Calculated properties

1. glassy InGaZnO4, O atom (neighbours In at 2.13 Å (which has 5 O), Ga at 2.17 Å (5 O), In at 2.21 Å (5 O), In at 2.25 Å (6 O); 2.35 Å from the defect) at an O vacancy (charge +2; the missing O was bonded to 3 In and 1 Zn; nearest metals In at 2.2 Å, In at 2.4 Å, Zn at 2.5 Å, In at 2.5 Å and Zn at 3.1 Å), 1 eV broadening, energy scale calibrated to ZnO's measured peak: r2SCAN with half a core hole (remark: such values missed their lab check; a learned potential made the glass) onset of the O K-edge absorption (where the cross-section reaches 0.25 Mb) 531.00 eV, centroid of the O K-edge absorption (over 528 to 548 eV) 538.17 eV, peak energy of the O K-edge absorption (1st of 2 peaks) 532.8 eV, peak energy of the O K-edge absorption (2nd of 2 peaks) 538.7 eV